Simulation summary

Neutral Ge on the Ta site in YTaGe (I4/mmm, no. 139) (30-atom supercell, referenced to the pure elements) was studied in HSE (remark: doubtful: it includes the strain energy of another functional's geometry), where its ΔEf equals 0.09 eV. Within SevenNet-l3i5 (machine-learned potential), LiMnF4 (P21/c, no. 14) is found to have an atomic volume of 11.6 A^3/atom.